Simulation summary

Within DFT-r2SCAN, AgPuF6 (P-31c) is found to have a formation enthalpy of -2.88 eV per atom. Within DFT-r2SCAN, tetragonal Pt$_{12}$Al$_3$Sb (P4/mmm) is found to have a formation enthalpy of -0.60 eV per atom. orthorhombic La$_2$Cu$_3$Ga (Fmmm) was studied in DFT-r2SCAN, where its formation enthalpy equals -0.31 eV per atom. Within DFT-r2SCAN, orthorhombic Mn$_4$FeGe (Cmmm) is found to have a formation enthalpy of -0.08 eV per atom. Within DFT-r2SCAN, hexagonal RuIrB$_2$ (P$\bar{6}$m2) is found to have a formation enthalpy of -0.30 eV per atom. orthorhombic YBO$_2$Te (Cmc2$_1$) was studied in DFT-r2SCAN, where its formation enthalpy equals -2.55 eV per atom. tetragonal CrCo$_2$Pt (P4/mmm) was studied in DFT-r2SCAN, where its formation enthalpy equals -0.08 eV per atom. Within r2SCAN+U, BaCuFeCmO5 (P4mm) is found to have a formation enthalpy of -2.39 eV per atom. Within DFT-r2SCAN, tetragonal CdAu$_2$F$_8$ (P4/mcc) is found to have a formation enthalpy of -1.58 eV per atom. Within r2SCAN+U, CoV2O6·2H2O (Pnma) is found to have a formation enthalpy of -1.71 eV per atom. Within r2SCAN+rVV10, orthorhombic NiTe$_5$ (Cmmm) is found to have a formation enthalpy of -0.01 eV per atom. Hf4NiSi (P4/mcc) was studied in DFT-r2SCAN, where its formation enthalpy equals -0.52 eV per atom.